Calculated properties

* Ag2ZnSiO4 (No. 7), +0.5% uniaxial strain along [001]: HSE06 theoretical band gap 2.23 eV
* Gd3MoO6 (No. 148): PBEsol+SOC (remark: doubtful) maximum atom-resolved spin moment 6.694 Bohr magnetons, max. abs. orbital moment on a single atom 0.081 Bohr magnetons
* La2ScAlO6 (No. 187): r2SCAN+D3(BJ)-ATM (remark: without LO-TO splitting) highest-frequency Γ mode without LO–TO splitting 707 cm^-1
* ordered Li3As0.5Sb0.5 (No. 187): HSE12s mean atomic volume 17.6 Å3/atom